HSE06+D3(BJ) run on O dangling bond (back-bonded to two Al atoms) with added H near the amorphous Al2O3/monolayer WSe2 interface, 1.3 Å into the amorphous Al2O3 from interface 1 (remark: one site in one model; the defect moves or rebonds away from this site; a lower structure may be missing; not checked against measurements) finished: binding energy (positive if bound) relative to interstitial H 4.8 Å into the amorphous Al2O3 (Fermi level at the VBM of monolayer WSe2) = 0.68 eV, binding energy (positive if bound) relative to interstitial H 4.8 Å into the amorphous Al2O3 (Fermi level at mid-gap of monolayer WSe2) = 0.68 eV, binding energy (positive if bound) relative to interstitial H 4.8 Å into the amorphous Al2O3 (Fermi level at the CBM of monolayer WSe2) = 0.30 eV